{"formula": "Ge3Te2Se", "sg": "P3m1, trigonal", "xc": "HSE06 with spin-orbit coupling where it matters, over all directions", "conduction-band effective mass [m₀]": 0.19}
{"formula": "chalcopyrite MgSnP2", "xc": "HSE06 with spin-orbit coupling where it matters, over all directions", "conduction-band effective mass [m₀]": 0.18}
{"formula": "Ba2CaP2", "sg": "P21/c, monoclinic", "xc": "HSE06 with spin-orbit coupling where it matters, over all directions", "conduction-band effective mass [m₀]": 1.15}
{"formula": "AlGeTe3", "sg": "R-3, rhombohedral", "xc": "r²SCAN+rVV10, without spin-orbit coupling, over all directions", "conduction-band effective mass [m₀]": 0.32}
{"formula": "Zn3BeSe4", "sg": "P-43m", "xc": "HSE06 with spin-orbit coupling where it matters, over all directions", "conduction-band effective mass [m₀]": 0.17}
{"formula": "SrGeSe2", "sg": "Pmc21, orthorhombic", "xc": "HSE06 with spin-orbit coupling where it matters, over all directions", "conduction-band effective mass [m₀]": 0.33}
{"formula": "zinc-blende GaP", "measured": "electron mass 0.254 m_e (n-type, cyclotron mass, B along [100], pulsed-field cyclotron resonance)", "xc": "HSE06 with spin-orbit coupling where it matters, over all directions", "conduction-band effective mass [m₀]": 0.35}
{"formula": "Ga2GeO5", "sg": "Pnnm, orthorhombic", "xc": "HSE06 with spin-orbit coupling where it matters, over all directions", "conduction-band effective mass [m₀]": 0.33}
{"formula": "ordered In0.5Al0.5N", "sg": "Pna21, orthorhombic", "xc": "HSE06 with spin-orbit coupling where it matters, over all directions", "conduction-band effective mass [m₀]": 0.24}
{"formula": "In5P3S3", "sg": "Pmm2, orthorhombic", "xc": "HSE06 with spin-orbit coupling where it matters, over all directions", "conduction-band effective mass [m₀]": 0.17}
{"formula": "BaSnS3", "sg": "P21/c", "xc": "HSE06 with spin-orbit coupling where it matters, over all directions", "conduction-band effective mass [m₀]": 0.91}
{"formula": "Mg2ZnS3", "sg": "Cmc21, orthorhombic", "xc": "HSE06 with spin-orbit coupling where it matters, over all directions", "conduction-band effective mass [m₀]": 0.26}